Computed values

Within r²SCAN, a Ga atom (bonded to 4 O; to 5 O without the defect; 2.21 Å from the defect) at an O vacancy (charge +2; the missing O was bonded to 1 In and 2 Ga; nearest metals Ga at 1.9 Å, Ga at 2.2 Å, In at 2.3 Å, Zn at 2.8 Å and Zn at 2.9 Å) in non-crystalline InGaZnO₄ (remark: not checked against measurements; a learned potential made the glass; without the cell's charged background, about 0.2 eV higher per unit of positive charge; with the core hole its sign may differ) is found to have an initial-state Ga 1s core-level binding energy shift relative to the Ga average in the defect-free film of 0.24 eV and an initial-state Ga 1s core-level shift (CLS) from the same atom's binding energy in the pristine structure of 0.02 eV.